formula, space group, system, theory, remark, result
orthorhombic copper germanium selenide, -, under biaxial strain of -0.5% in the (001) plane, PBE+D3, -, D(E) averaged from about 0.2 eV below to about 0.2 eV above EF 0.144 states/eV per atom
Au₄InSn, C2, -, DFT (PBEsol), -, D(E) averaged from about 0.2 eV below to about 0.2 eV above EF 0.311 states/eV per atom
PdNiGeSi, Pmm2, -, DFT (PBEsol), -, D(E) averaged from about 0.2 eV below to about 0.2 eV above EF 0.290 states/eV per atom; average electron speed at the Fermi level 6.492 10⁵ m/s
WMoN2, Pmm2, +4.5% shear strain between [010] and [100], AM05, -, D(E) averaged from about 0.2 eV below to about 0.2 eV above EF 0.517 states/eV per atom; average electron speed at the Fermi level 5.415 10⁵ m/s; E(ε) − E(0) 8.813 meV atom⁻¹; shear component of the stress tensor 5.958 GPa
NbSnSe₂Te₂, P2/m, under biaxial strain of -3% in the (001) plane, DFT-LDA, -, D(E) averaged from about 0.2 eV below to about 0.2 eV above EF 0.434 states/eV per atom
TaNBr, Cmmm, pressure: 16 GPa, DFT (PBEsol), -, D(E) averaged from about 0.2 eV below to about 0.2 eV above EF 0.357 states/eV per atom
ordered Si₁.₅Ge₀.₅C, P3m1, pressure: 4 GPa, GFN1-xTB (tight binding), doubtful: it relaxed to a cell whose proportions differ from the given one's by over 8%, D(E) averaged from about 0.2 eV below to about 0.2 eV above EF 0.116 states/eV per atom
NiCuAl, Cm, -2.4% uniaxial strain along [001], DFT (PBEsol), -, D(E) averaged from about 0.2 eV below to about 0.2 eV above EF 0.502 states/eV per atom
MoPtS₄, P-6m2, "uniaxially strained by +1.6% along [11-20], zero transverse strain", GFN1-xTB (tight binding), doubtful: this method may have relaxed the cell to another structure than the given one, D(E) averaged from about 0.2 eV below to about 0.2 eV above EF 0.778 states/eV per atom; E(ε) − E(0) -26.82 meV atom⁻¹; stress along the uniaxial loading direction (positive for tension) 2.418 GPa
W₄BSe, I-4m2, at the lattice parameters of W₄BS, DFT (PBEsol), -, D(E) averaged from about 0.2 eV below to about 0.2 eV above EF 0.778 states/eV per atom
rock-salt germanium carbide, Fm-3m, under biaxial strain of -3% in the (001) plane, DFT-LDA, -, D(E) averaged from about 0.2 eV below to about 0.2 eV above EF 0.393 states/eV per atom; average electron speed at the Fermi level 6.693 10⁵ m/s; E(ε) − E(0) 20.34 meV atom⁻¹; mean biaxial stress (tension positive) -11.23 GPa
NbWS₃Se, P3m1, +1% [11-20] uniaxial strain, GFN1-xTB (tight binding), -, D(E) averaged from about 0.2 eV below to about 0.2 eV above EF 0.776 states/eV per atom; E(ε) − E(0) 0.795 meV atom⁻¹; stress along the uniaxial loading direction (positive for tension) 1.390 GPa